Calculated properties

crystal, system, functional, remark, result
hydrogenated amorphous silicon carbonitride (SiCN:H) with 21% H (modelled as Si46N32C26H28), "one Xe atom, at one cell's bottleneck, in a ring of 10 Si, 6 C and 4 N atoms, centred 1.83 Å from the nearest atom of the undisturbed glass, closest contact Xe to H 2.49 Å", rev-vdW-DF2 on r²SCAN+rVV10 geometries, not checked against measurements; the glass is a bond-switching model, "bottleneck energy of the easiest permeation path through the glass, relative to the permeant in vacuum 1.63 eV"
"thermal ALD of TiSi2 on Si-terminated C49-TiSi2(021) (axes a < c < b) from TiF4, then SiH2Cl2", "doses: 10 Pa for 2 s then 100 Pa for 10 s, with 5 s purges", a mean-field microkinetic model on r²SCAN+rVV10//rev-vdW-DF2 (worse than guessing on published processes), "this model missed its lab check; some by-products' volatility is assumed; saturation is unsure, as dense layers rebuild the surface; a dose's limit may be the assumed depth at some temperatures", "minimum temperature of the ALD window, scanned from 50 to 400 °C 275 °C"